compound; symmetry; theory; result
bis(thiourea) cadmium thiocyanate; P-1; r²SCAN+rVV10; "Pugh's ductility index (B/G) 2.23; longitudinal wave speed c_L 3.91 km/s; transverse elastic wave velocity v_t 2.07 km/s; average speed of sound 2.31 km/s; Debye characteristic temperature 296 K; κ_min 0.83 W m⁻¹ K⁻¹"
KNaRu2O8; C2/m; HSE06; calculated smallest valence-to-conduction band separation at the same k-point 1.19 eV
La2NiIr4Sn3; P-4m2; r2SCAN; "average Bader volume of La 21.5 Å^3; average Bader volume of Ni 14.2 Å^3; average Bader volume of Ir 24.1 Å^3; average Bader volume of Sn 18.3 Å^3"
CsCaTbBr6; P-31c; r²SCAN+rVV10; "basal-plane hole effective mass 4.4 m_e; effective mass of holes in the c direction 7.8 m_e"